{"compound": "Hf6FeNi", "space_group": "I4/mmm", "method": "vdW-DF3-opt1", "mean density of states in a window of roughly ±0.2 eV centred on EF [states/eV per atom]": 1.058}
{"compound": "Sr2IrO4", "space_group": "I4/mmm", "method": "LDA", "mean density of states in a window of roughly ±0.4 eV centred on EF [states/eV per atom]": 0.446}
{"compound": "ordered Hf0.25Ti0.75O2", "space_group": "Immm", "method": "PBEsol", "ΔE_mix vs. P42/mnm TiO2 and P42/mnm HfO2 [meV/atom]": 18.58}
{"compound": "SnTe3", "space_group": "P4/nmm", "system": "(110)-oriented surface, d_slab = 9.3 Å", "method": "MS-PBEl", "remark": "doubtful", "WF [eV]": 4.2}